Computed values

LiNbO2 (space group P63/mmc), +1% biaxial strain in the (10-10) plane; SOGGA (remark: without LO-TO splitting); highest zone-center phonon frequency 700 cm⁻¹
Sc2HfO (space group P63/mmc); HSE06 hybrid DFT (remark: without LO-TO splitting); highest zone-center phonon frequency 348 cm⁻¹
CsRb2Na3P2 (space group R-3m); HSE06 hybrid DFT (remark: without LO-TO splitting); highest zone-center phonon frequency 306 cm⁻¹
platinum manganese (space group Pmma); HSE06 hybrid DFT (remark: not the ground state; doubtful; without LO-TO splitting); highest zone-center phonon frequency 231 cm⁻¹
NbW2Mo (space group F-43m); HISS (remark: without LO-TO splitting); highest zone-center phonon frequency 269 cm⁻¹
Hf3S2Se2Te2 (space group P3m1), -2.25% biaxial strain in the (0001) plane, other dimensions held; rVV10 (remark: without LO-TO splitting); highest zone-center phonon frequency 293 cm⁻¹
1T-tin diselenide, +4.5% shear strain between [11-20] and [1-100]; PET-OMat-S+D3(BJ) (machine-learned potential) (remark: without LO-TO splitting); highest zone-center phonon frequency 244 cm⁻¹
wurtzite beryllium sulfide, -0.75% biaxial strain in the (11-20) plane; SevenNet-l3i5+D3(BJ) (machine-learned potential) (remark: without LO-TO splitting); highest zone-center phonon frequency 569 cm⁻¹
LaSH (space group P63/mmc); r2SCAN meta-GGA (remark: without LO-TO splitting); highest zone-center phonon frequency 1057 cm⁻¹
FrAuS (space group Cmcm); r2SCAN+D3(BJ)-ATM (remark: without LO-TO splitting); highest zone-center phonon frequency 346 cm⁻¹
HfTaZn2 (space group P4/mmm); PET-OMat-S (machine-learned potential) (remark: without LO-TO splitting); highest zone-center phonon frequency 197 cm⁻¹
rhombohedral bismuth telluride (space group R-3m); rVV10 (remark: without LO-TO splitting); highest zone-center phonon frequency 133 cm⁻¹ [experiment: highest zone-centre phonon 134 cm⁻¹ (single crystal, 298 K, A1g Raman mode, bulk, Raman spectroscopy)]
antiperovskite Sr3SnO (space group Pm-3m), -1.6% uniaxial strain along [001]; optPBE-vdW (remark: without LO-TO splitting); highest zone-center phonon frequency 274 cm⁻¹
SrB2C2 (space group I4/mcm); DFT-LDA (remark: without LO-TO splitting); highest zone-center phonon frequency 1284 cm⁻¹
D019 WCo3 (space group P63/mmc); r2SCAN meta-GGA (remark: without LO-TO splitting); highest zone-center phonon frequency 299 cm⁻¹
InPb (space group P4/mmm); SevenNet-0 (machine-learned potential) (remark: without LO-TO splitting); highest zone-center phonon frequency 65 cm⁻¹
CaSb2SnO6 (space group R3); r2SCAN meta-GGA (remark: without LO-TO splitting); highest zone-center phonon frequency 717 cm⁻¹
PbHg3S4 (space group I-42m); MACE-MPA-0 (machine-learned potential) (remark: without LO-TO splitting); highest zone-center phonon frequency 232 cm⁻¹
Sr2SnI6 (space group C2/m); rVV10 (remark: without LO-TO splitting); highest zone-center phonon frequency 142 cm⁻¹
SbTe5 (space group P2/m), +3% biaxial strain in the (001) plane, other dimensions held; DFT-LDA (remark: without LO-TO splitting); highest zone-center phonon frequency 137 cm⁻¹
Ni2AuSn (space group Fm-3m); DFT (PBEsol) (remark: without LO-TO splitting); highest zone-center phonon frequency 200 cm⁻¹
ScAuAg (space group I4mm); DFT (PBEsol) (remark: without LO-TO splitting); highest zone-center phonon frequency 224 cm⁻¹
ordered Cd0.4Zn0.6S0.8Te0.2 (space group R3m); PET-OMAD-S (machine-learned potential) (remark: without LO-TO splitting); highest zone-center phonon frequency 331 cm⁻¹
Ti2Ru4IrAl3 (space group P4mm); PET-OMat-S (machine-learned potential) (remark: without LO-TO splitting); highest zone-center phonon frequency 371 cm⁻¹
vanadium pentafluoride (space group Cc), at 2 GPa; MACE-MPA-0+D3(BJ) (machine-learned potential) (remark: without LO-TO splitting); highest zone-center phonon frequency 790 cm⁻¹
NaTlS5 (space group Cm); r2SCAN meta-GGA (remark: without LO-TO splitting); highest zone-center phonon frequency 488 cm⁻¹
RuPb2 (space group I4/mcm), at 3 GPa; PET-MAD-S 1.6 (machine-learned potential) (remark: without LO-TO splitting); highest zone-center phonon frequency 178 cm⁻¹
Heusler Fe2GaV, -2.25% biaxial strain in the (001) plane; PET-MAD-S 1.6 (machine-learned potential) (remark: without LO-TO splitting); highest zone-center phonon frequency 329 cm⁻¹
ordered FrMnBr0.5Cl2.5 (space group Amm2), +0.8% uniaxial strain along [100]; HSE06 hybrid DFT (remark: not the ground state; without LO-TO splitting); highest zone-center phonon frequency 264 cm⁻¹
La2NiCuC (space group P4/mmm); HISS (remark: without LO-TO splitting); highest zone-center phonon frequency 747 cm⁻¹
Ba2ZrPdO6 (space group Fm-3m); r2SCAN meta-GGA (remark: without LO-TO splitting); highest zone-center phonon frequency 752 cm⁻¹
NaCdIrH6 (space group F-43m); N12 (remark: without LO-TO splitting); highest zone-center phonon frequency 2115 cm⁻¹